First-principles data

Formula	Space group	Case	Method	Remark	Result
V₂CrIr₉	P4/mmm	-	r²SCAN	-	density of states within about 0.4 eV of the Fermi energy 0.656 states/eV per atom; spin polarization near the Fermi level 31.38 %; Hill shear modulus 225.9 GPa; VRH-averaged elastic modulus E 552.6 GPa; elastic tensor component C11 555.2 GPa; elastic tensor component C12 221.4 GPa
Fe₈P₂Sb₅As	Cm	-	HSE06	-	magnetic moment per atom 0.96 Bohr magnetons per atom
K₂MgGeS₄	I4̄2m	-	PBEsol	-	me* 0.66 m0
HgMoO₄	C2/c	on the lattice of MnMoO4	HSE06	-	calculated E_gap 2.74 eV
GeZr₆C₆Sn	R3m	-	PBEsol	-	formation enthalpy -0.03 eV/atom
C₈H₆Te₂	P2₁/c	at 1.5 GPa	r2SCAN+D3(BJ)	doubtful	me* 1.62 m0
Ir₂Pt₂Cu₃	C2/m	-	PBEsol	-	minimum optical phonon frequency ω_min at the Γ point (imaginary modes negative) 100.4 cm^-1
Nb₃MoN₂	P3m1	-	r2SCAN+rVV10	-	formation enthalpy -0.77 eV/atom
Zr₂InN MAX phase	-	+1.6% biaxial strain in the (0001) plane, other dimensions held	HISS	-	density of states within about 0.2 eV of the Fermi energy 0.349 states/eV per atom; E_strain 9.749 meV/atom; avg. in-plane stress (+ = tension) 5.526 GPa
In₃AlP₂Sb₂	Pm	-	r²SCAN	-	formation enthalpy -0.28 eV/atom
B₅AlN₄P₂	R3	+1% biaxial strain in the (0001) plane	r²SCAN	-	hole effective mass mh* harmonically averaged over directions 0.813 m0; E_strain 3.519 meV/atom; avg. in-plane stress (+ = tension) 6.431 GPa
B₅P₂NSb₂	R3m	-	PET-OMat-S (machine-learned potential)	-	minimum optical phonon frequency ω_min at the Γ point (imaginary modes negative) -223.2 cm^-1
MgZn₄STe₄	I4̄m2	+3% uniaxial strain along [110]	HSE06	-	average strain perpendicular to the loading direction -1.050 %
CoNi3Ge2Si2	Pm	-	r²SCAN	-	density of states within about 0.2 eV of the Fermi energy 0.288 states/eV per atom
CoHfF₆	R3̄	-	PBEsol+SOC	-	magnetic moment per atom 0.37 Bohr magnetons per atom
C2H10N2OSe3W	P21/c	on the lattice of C2H10N2OS3W	OFR2	-	me* 2.77 m0